Calculated properties

monoclinic P21/c Hf0.5Zr0.5O2 with 6.25% cation-site Gd doping and 1.56% of O sites vacant for charge compensation (clamped to the polar phase's (001) plane at 0% biaxial strain, in its own lowest orientation, one quasi-random Hf15Zr15Gd2O63 cell) was studied in r2SCAN+rVV10, where its effective coordination number of O equals 3.4 and its d_mean(O), bond length equals 2.135 Å.

the aqueous cleavage of the Si-Si bond of SiH(OH)-SiH2 in the ring SiH(OH)(SiH2)4 (a cluster model of amorphous silicon) by water (3 further explicit waters, in pure water, direct path with no adduct) was studied in ωB97M-V/SMD//B3LYP-D4 (remark: this method missed its lab check), where its electronic energy change on forming the reactant complex from the isolated reactants equals -37.9 kJ/mol, its electronic energy of the first transition state relative to the separated reactants (Si-O forms, Si-Si breaks and H transfer) equals 34.1 kJ/mol, its electronic energy of the post-cleavage intermediate (new group on the central atom) minus the sum of the electronic energies of the isolated reactants equals 11.9 kJ/mol, its ΔE(TS2, 2 H transfers) relative to separated reactants equals 34.2 kJ/mol and its electronic energy of the post-reaction complex with respect to the separated reactants equals -134.8 kJ/mol.